formula; symmetry; case; functional; remark; result
In3Al2N4As; #160; -3% isotropic strain within the (10-10) plane; hybrid DFT (HSE06); -; volume 15 Å³/atom
RbCdYBrCl5; #1; -; DFT (r2SCAN); doubtful; hole mass (harmonic mean over directions) 6.780 m_e
InNiVBr6; P312; -; hybrid DFT (HSE06); not the ground state; formation energy -1.1 eV/atom
In5GaN4As2; #1; -; vdW-DF2; -; density of states within about 0.4 eV of the Fermi level 0.096 states/eV per atom
CuAu-ordered GaAlAs2; #115; -; DFT (r2SCAN); -; computed band gap 1.5 eV
Ba4GeP; #123; +5.4% shear, axes [110] and [001]; DFT-PBEsol; -; "density of states within about 0.2 eV of the Fermi level 0.735 states/eV per atom; energy relative to the unstrained cell 1.953 meV/atom; shear stress 0.321 GPa"
PdIrGe; #129; -; SevenNet-0 (machine-learned potential); -; volume 16 Å³/atom
NaCa2AsO; #123; -; DFT-PBEsol; -; volume 19 Å³/atom
LiTaSe3; #161; -; MACE-MPA-0 (machine-learned potential); without LO-TO splitting; highest zone-center phonon 270 cm-1
K2HfTeO6; #225; uniaxial strain ∥ [001]: -2.4%; DFT (r2SCAN); -; static dielectric constant 16
Ca2IrCuC; #123; -; PET-OMat-S (machine-learned potential); -; lowest optical phonon at the zone centre (negative if imaginary) 11.87 cm⁻¹
Ca4N2ClI; #166; -; DFT (r2SCAN); -; hole mass (harmonic mean over directions) 0.787 m_e